## O-site F dopant in amorphous InGaZnO (In/Ga/Zn = 3/1/1)
HSE06 (relaxed in HSE06) results
remark: a learned potential made the glass; not checked against measurements; the sites that gave a value needn't be typical
standard deviation across sites of the reaction energy ΔE for V_O (q = 0) + ½F2 → filled vacancy (q = +1) at EF = E_CBM: 0.54 eV
standard deviation across sites of the reaction energy ΔE for V_O (q = +2) + ½F2 → filled vacancy (q = +1) at EF = E_CBM: 0.53 eV